{"compound": "Sc2CrMnCSi2", "space_group": "Cm", "system": "Cm order with 33% unlike pairs", "method": "PBEsol", "formation energy [eV atom⁻¹]": -0.66}
{"compound": "Ir3Rh3Pt2Al8", "space_group": "Fmm2", "system": "Fmm2 order with 71% unlike pairs", "method": "rev-vdW-DF2", "remark": "doubtful: it includes the strain energy of another functional's geometry", "formation energy [eV atom⁻¹]": -0.94}
{"compound": "Co2Al3", "space_group": "I4/mmm", "method": "BLYP", "remark": "doubtful: it includes the strain energy of another functional's geometry", "formation energy [eV atom⁻¹]": -0.45}
{"compound": "PbZn4S3Se2", "space_group": "Imm2", "method": "r2SCAN+rVV10", "formation energy [eV atom⁻¹]": -0.79}
{"compound": "Ca2CrN3", "space_group": "P-1", "method": "GAM", "formation energy [eV atom⁻¹]": -0.49}
{"compound": "CdCu4S5", "space_group": "I-4", "method": "HSE06", "remark": "doubtful: it includes the strain energy of another functional's geometry", "formation energy [eV atom⁻¹]": -0.16}
{"compound": "SrIn", "space_group": "R-3m", "system": "started as CuPt type", "method": "r2SCAN+D3(BJ)-ATM", "formation energy [eV atom⁻¹]": -0.29}
{"compound": "ReCoSi", "space_group": "P-62m", "method": "MACE-MPA-0 (machine-learned potential)", "formation energy [eV atom⁻¹]": -0.31}